| crystal | space group | functional | remark | ΔE_mix vs. P21/m BaSrTiSe₄ and P21/m BaSrTiTe₄ [meV per atom] |
|---|---|---|---|---|
| BaSrTiTe₂Se₂ | P2₁ | DFT-r2SCAN | doubtful: the cell and its end members may not have kept one structure | 6.507 |